Computed values

crystal  symmetry  case  method  cell parameter a [Å]  unit cell dimension c [Å]  theoretical density [g/cm^3]  mean nearest-neighbor separation [Å]  shortest Br–X distance (X in the first shell) [Å]  first-shell Br bond distance (max.) [Å]
Br3 Si1  R3̄  external pressure of 1 GPa  HSE06+D3  6.498  21.08  3.462  2.193  2.193  2.193